First-principles data

When a sheet of MoTe2 is calculated with GGA-PBEsol, the VBM depth below vacuum is 4.89 eV.
When trigonal SnSi4C5 in P3m1 is calculated with GFN1-xTB (tight binding), the calculated band-gap energy is 1.81 eV.
When hexagonal WMoS2Te2 in P-6m2 is calculated with MACE-MPA-0+D3(BJ) (machine-learned potential), the K_0 is 44 GPa.
We ran PET-OMat-S (machine-learned potential) on monoclinic ScCu3In2O6 in C2/m (under biaxial strain of -0.8% in the (001) plane) and found that its energy relative to the unstrained structure is 1.004 meV atom⁻¹ and its mean in-plane normal stress in the tension-positive convention is -1.462 GPa.